First-principles data

tetragonal americium oxychloride (AmOCl) in P4/nmm
functional: DFT-PBEsol
unit cell dimension a: 3.946 Å
cell length c: 6.682 Å
density: 9.402 g/cm^3
mean nearest-neighbour distance: 2.541 Å
min. internuclear distance: 2.296 Å
lab value: a = 4 Å, density = 8.96 g/cm³ (tetragonal, 298 K)

monoclinic Br4Cl2TiTl2 (110) in C2/m, 11.5 Å film
functional: r2SCAN+rVV10+SOC
remark: doubtful: it includes the strain energy of another functional's geometry
E_surf: 0.14 J m⁻²

tetragonal Pt8Ta (110) in I4/mmm, 11.8 Å film
functional: DFT (r2SCAN)
DOS within ~0.2 eV of EF: 0.943 states/eV per atom

Ta2NbW5 in I4/mmm, (100) surface, 6.8 Å film
functional: DFT-PBEsol
E_surf: 3.38 J m⁻²

triclinic CdCr2H4K2O10 in P-1
functional: PET-MAD-S 1.6 (machine-learned potential)
compression modulus: 37 GPa

tetragonal GeN8Si4Sn in I-4, neutral Si(N) (next to 2 Si), 28-atom cell
functional: DFT (LDA)
calculated largest energy gap near the Fermi level: 1.164 eV
calculated HOMO-LUMO energy gap ΔEHL: 0.092 eV

Bi3AsS3 in P21/m, (010) surface, 10.3 Å film
functional: DFT-PBEsol
electron affinity χ: 4.57 eV

orthorhombic BiCu6SbTe8 in Amm2
functional: DFT-PBEsol
calculated E_gap: 0.00 eV

tetragonal MoRh (110) in P4/mmm, 9.6 Å film
functional: r2SCAN+SOC
work function φ: 4.46 eV

tetragonal InPd4Y5 in P4/mmm
functional: DFT (r2SCAN)
atomic volume: 22.4 Å³/atom

orthorhombic CGeSi2 (110) in Fmm2, 13.0 Å film
functional: DFT-PBEsol
E_surf: 1.11 J m⁻²

monoclinic Ca6GaMg in C2/m, Al(Ga), 1 in 4
functional: DFT (r2SCAN)
DOS within ~0.4 eV of EF: 0.793 states/eV per atom

monoclinic PS4V in C2/m, atomically thin sheet, 1 layer
functional: HSE06+D3(BJ)
remark: doubtful
calculated E_gap: 0.95 eV

orthorhombic Ag2GeSSe2 (100) in Cmc21, 6.1 Å film
functional: HISS
remark: doubtful: this k-mesh is coarse for a metal
ionization potential: 6.45 eV

orthorhombic CoGe3Ni3Zr2 in Amm2
functional: DFT (r2SCAN)
DOS within ~0.4 eV of EF: 0.632 states/eV per atom

trigonal Ge10SiSn5 in P3m1, neutral V(Ge) (site 8 of 10), 48-atom cell, from the pure elements
functional: hybrid DFT (HSE06)
remark: doubtful: it includes the strain energy of another functional's geometry
ΔEf: 1.81 eV